First-principles data

With r²SCAN, we obtain for an O atom (bonded to 1 In and 3 Zn; 3.24 Å from the defect) at interstitial H (charge -1; as a hydroxyl; nearest metals In at 2.5 Å, In at 2.6 Å, Zn at 2.6 Å, Zn at 2.7 Å and In at 2.9 Å) in amorphous In-Ga-Zn-O (In:Ga:Zn = 5:1:6) (remark: not checked against measurements; a learned potential made the glass; it may ionize in a larger cell; metals trap two of the electrons, and in HSE06 such forms are almost never as stable as charge +1; includes a lasting rearrangement of the glass; without the cell's charged background, about 0.2 eV higher per unit of positive charge; with the core hole its sign may differ) an initial-state chemical shift of the O 1s binding energy from its mean in the defect-free film of 0.23 eV and a defect-induced initial-state shift in the O 1s binding energy of the same atom of -0.18 eV.
Calculations on splitting of chemisorbed HF into fluorine and hydrogen adatoms on Mo(110) pre-covered by fluorine at 10.7 atoms/nm² (periodic surface cell of 1.12 square nanometres) with harmonic transition-state theory on optB88-vdW//rev-vdW-DF2 (remark: the same calculation in rev-vdW-DF2 missed its lab check on clean surfaces' barriers; an adsorbed state may be short-lived; the layer has a lower arrangement that the search missed; the layer rearranges into a higher form than its reference, and a lower one may exist) yield a base-10 logarithm of the forward reaction rate constant in s⁻¹ at 200 °C of 9.3, a base-10 logarithm of the forward reaction rate constant in s⁻¹ at 300 °C of 10.1 and a base-10 logarithm of the forward reaction rate constant in s⁻¹ at 400 °C of 10.6.
With transition-state theory on r2SCAN+rVV10, we obtain for the reaction HfCl4 → HfCl3* + Cl* at a full inhibitor layer of trichloro(propyl)silane (bound by Si(nPr)Cl3 → SiC3H7Cl* + 2 Cl*; 1.3 per nm²), less one molecule per cell, on bare Ru(0001) slab (10 Pa gas pressure, 1.57 nm² cell) (remark: not checked against measurements; an unconfirmed saddle; the inhibitors move aside, over an unknown barrier; with estimated vibrations) an Arrhenius activation energy of the reaction from the adsorbed state at 250 °C of 0.19 eV, a log10 of the attempt frequency for reaction from the adsorbed state in s⁻¹ at 250 °C of 13.1, a base-10 logarithm of the unimolecular rate constant from the adsorbed state in s⁻¹ at 250 °C of 11.3, a log kb (base 10, backward reaction, s⁻¹) at 250 °C of 11.5 and a log₁₀ of the forward reaction rate per surface site (s⁻¹) at 250 °C, back reaction ignored of 4.1.
Calculations on the neutral complex [Hf(C₂H₅O₇P₂)(OH)(H₂O)₃] in water (pentagonal bipyramidal, singlet, ligand bound by 3 phosphoryl O, protonated at alcohol O and phosphoryl O; ligand, in any protonation state: 1-hydroxyethane-1,1-diphosphonate) with ωB97M-V/SMD//B3LYP-D4 with 12 explicit outer waters yield a total outer-water charge (IAO) of 0.14 e.
Calculations on Ag on Zr's site in rock-salt ZrN (Fm-3m) with PBEsol (remark: not checked against measurements) yield a defect relaxation volume of 2.3 Å^3, a strain derivative of the formation energy under tensile biaxial strain in the (001) plane of -63 meV/% and a strain derivative of the defect formation energy under uniaxial tension along [100] of -26 meV/%.
Calculations on Er-doped wurtzite GaN with Er on 33.3% of cation sites (unstressed, one Ga₃₂Er₁₆N₄₈ SQS, uniform polarity inversion across the flat-layer hexagonal state) with LDA (remark: not checked against measurements) yield a barrier height for polarization switching of 233.4 meV per formula unit, an energy of the switched state referenced to the as-built state, dopants staying on the same sites of 1.2 meV per formula unit and a half of the polarisation reversal 2P_s along the c-axis of 110.4 μC/cm2.
Calculations on the fourth intermediate in the aqueous cleavage of the Si-N bond of Si(NH2)3-N(SiH3)2 (a cluster model of silicon nitride) by HF with acetic acid (3 further explicit waters, etchant at 1 mol/L, its parts already together, associative path; at this point: adduct) with B3LYP-D4/C-PCM yield a Si–N distance to the leaving group of 1.839 Å.
With r²SCAN, we obtain for an (110)-oriented 180° domain boundary in polar orthorhombic HfO₂, space group Pca2_1 (with the tetragonal pattern kept and the polar layers shifted by half a cell) (remark: not checked against measurements) a domain wall formation energy (DWE) of 412.6 mJ/m², a barrier to translate the whole wall by one step with each O remaining in its original cation tetrahedron of 33.9 mJ/m² and a polarisation change across the wall, with oxygen remaining in its cation tetrahedron of 104.2 μC/cm2.
Calculations on Si (Fd-3m) with C on 0.463% of the Si sites (2.3×10²⁰ cm⁻³) (periodic array of neutral dopants, at the undoped r2SCAN lattice, no spin-orbit coupling) with TASK on r2SCAN geometries (remark: not checked against measurements) yield an electron–dopant coupling strength (RMS matrix element × cell volume, Δk = 0.39 Å⁻¹, 0.00 eV from the CB edge) of 42 eV Å³.
Calculations on the initial uptake of tricarbonyl(trimethylenemethane)ruthenium after the inhibitor benzotriazole (100 Pa; a full layer wherever it stays) on Ru(0001) (bare) versus SiOCH, represented by methylated amorphous SiO₂ with 2.8 Si–CH₃ and 1.4 OH per nm² (precursor pressure of 10 Pa) with transition-state theory on r2SCAN+rVV10 (no better than guessing on published processes) (remark: this method missed its lab check on sticking probabilities; first steps on ideal surfaces, not a film's selectivity; one patch of a glass that a learned potential made; the slab may have a lower form; this approach missed its lab check on selectivity; uptake on Ru(0001) is rough; uptake on SiOCH may be too low) yield an orders of magnitude by which uptake on Ru(0001) is faster than on SiOCH at 150 °C of 11.0.
Calculations on the band of the O-H stretch of OH bonded to Si (one mode per cell) at the reacting site after the step O-H* + Mo(NtBu)2(NMe2)2 → O-Mo(NtBu)2(NMe2)* + HNMe2 on α-cristobalite SiO₂(101) surface with 4.9 single silanol groups per nm² (slab model with a cell area of 1.6 nm²) with rev-vdW-DF2 (remark: the product may have lower forms) yield an average interatomic distance in the bonds that stretch of 0.976 Å.
Calculations on an isolated neutral K–Ca atom pair (lowest electronic state found, relative to the separated-atom limit) with scalar-relativistic LDA (remark: not checked against measurements) yield an interaction energy at a separation of 3 Å of 0.344 eV, an interaction energy at a separation of 3.25 Å of -0.001 eV, an interaction energy at a separation of 3.5 Å of -0.198 eV and an interaction energy at a separation of 3.75 Å of -0.293 eV.
With r²SCAN, we obtain for an As dangling bond (backed by one Al, one Ga and one In) near the interface of Al₂O₃ on As-terminated In₀.₅Ga₀.₅As(001) (1.0 Å into the In0.5Ga0.5As from interface 2, the lower As-terminated (001) face of In0.5Ga0.5As against Al2O3, total charge 0, reaction: As-H + HF → As-F + H2) (remark: one path at one site in one model; an end point may not be fully relaxed; more than one step, with one saddle converged; not checked against measurements) an activation energy of the reverse reaction of 0.09 eV.
With PBEsol on rescaled r2SCAN geometries, we obtain for cleavage on the (111) plane of TaC (tantalum monocarbide) (Fm3̄m, #225) (complementary C- and Ta-terminated surfaces, initial interplanar distance 1.29 Å at the cleavage plane) (remark: not checked against measurements) an ideal work of separation to form two surfaces relaxed with (1×1) periodicity of 9.13 J m⁻², an unrelaxed work of separation (both surfaces combined) of 10.37 J m⁻² and an ideal cleavage strength (rigid separation, estimated at the opening where the r2SCAN stress peaks) of 71.4 GPa.
With binary-encounter-Bethe (BEB) theory on Hartree-Fock orbitals with an ωB97M-V threshold, we obtain for gaseous InH(NMe3) (name: hydrido(trimethylamine)indium) (remark: not checked against measurements) a Maxwell-averaged electron ionisation rate coefficient ⟨σv⟩ at Te = 2 eV of 1.5e-15 m³/s, a Maxwell-averaged electron ionisation rate coefficient ⟨σv⟩ at Te = 3 eV of 7.1e-15 m³/s, a Maxwell-averaged electron ionisation rate coefficient ⟨σv⟩ at Te = 5 eV of 3e-14 m³/s and a Maxwell-averaged electron ionisation rate coefficient ⟨σv⟩ at Te = 10 eV of 1.2e-13 m³/s.
Calculations on RhI₃(ads) → RhI₂(ads) + I(ads) on RhAl(110) with mixed Al/Rh termination with RPBE//rev-vdW-DF2 (remark: this method puts whole depositions too far uphill) yield a reaction energy at infinite separation of the adsorbed species of -0.34 eV.
Calculations on the gas-phase dissociative ionization e⁻ + TaOF3 → TaF3 + O⁺ + 2 e⁻ with ωB97M-V//ωB97X-D3(BJ) (remark: not checked against measurements) yield a thermochemical onset at 0 K of 21.55 eV.
Calculations on a Ga atom (neighbours O at 1.83, 1.93, 1.98, 2.13 and 2.16 Å; nearest metal Ga at 2.99 Å; 3.9 Å from the defect) at an O vacancy (charge +1; the missing O was bonded to 2 Ga and 2 Zn; nearest metals Ga at 1.8 Å, Ga at 1.8 Å, Zn at 2.3 Å, Zn at 2.4 Å and Zn at 3.5 Å) in amorphous Ga-Zn oxide (Ga:Zn = 1:1) with r²SCAN (remark: not checked against measurements; a learned potential made the glass; this method's Ga and In couplings were 30 to 70% too small in two measured radicals; the isotropic part lacks core polarization; this form is never the stable one in HSE06) yield an isotropic ⁶⁹Ga hyperfine interaction A_iso of 124 MHz, a smallest-magnitude principal value of the ⁶⁹Ga hyperfine tensor of 122 MHz, a gallium-69 principal hyperfine parameter A of intermediate magnitude of 122 MHz and a largest-magnitude principal value of the ⁶⁹Ga hyperfine tensor of 129 MHz.
Calculations on Mn on Al's site at the intrinsic stacking fault on (111) in AlSb (aluminium antimonide) (F4̄3m, #216) (defect charge of -1) with HSE06 on r2SCAN geometries (remark: not checked against measurements) yield a dopant segregation energy at the site closest to the fault plane, taken from the side of the polar fault with the lower dopant energy, negative values meaning segregation is favored of -0.017 eV and a dopant segregation energy at the most favorable site near the fault, taken from the side of the polar fault with the lower dopant energy, negative values meaning segregation is favored of -0.018 eV.
With RPBE//r2SCAN+rVV10, we obtain for the removal of one surface atom as AlBr2(g) on initially bare Al(110), after adsorbing 8.9 Br per nm² (0.90 nm² cell) (remark: not checked against measurements; a rebuilt layer, which a real surface needn't reach; an upper bound) a ΔE_removal at the most favorable site found, with any ligands drawn from the surface of 1.64 eV.
With PW6B95-D3(BJ)//ωB97X-D3(BJ), we obtain for the gas-phase reaction HfCl4 + Si(OSiH3)3 → HfCl3 + SiCl(OSiH3)3 (second reactant: a molecular model of an E′ centre, which is a threefold Si with an unpaired electron; surface modeled: silica) (remark: not checked against measurements; strong spin-orbit coupling is left out) an enthalpy of reaction at 298 K of 3.5 kJ mol⁻¹.
Calculations on the reaction O-H* + HfCpCl3 → O-Hf(C5H5)Cl2* + HCl (HfCpCl3 = trichloro(cyclopentadienyl)hafnium) on Cu2O(100) with 5.6 bridging OH per nm² (a model of copper's native oxide) (1.43 nm² cell) with HSE06-D3(BJ)//r2SCAN+rVV10 (remark: r2SCAN+rVV10 missed its lab check on barriers; includes a rearrangement of the surface) yield an energy barrier with respect to the adsorbed state of 0.71 eV.
Calculations on W interstitial inside the layer of free-standing monolayer 2H-WTe₂ with HSE06 (remark: not checked against measurements) yield a defect formation energy in the neutral charge state, with the W chemical potential set by bcc W of 2.34 eV, an E^f(q = 0) at the W-rich limit of 2.34 eV and an E^f(q = 0) at the Te-rich limit of 2.73 eV.
With PBE0-D3(BJ), we obtain for the gas-phase reaction Ge(NMe2)2 → GeH(NMe2) + MeN=CH2 a magnitude of the imaginary frequency at the transition state of 651 cm-1, a C···H separation in the TS structure for the bond undergoing scission of 1.705 Å, a Ge···N separation in the TS structure for the bond undergoing scission of 2.112 Å and a Ge···H separation in the TS structure for the nascent bond of 1.691 Å.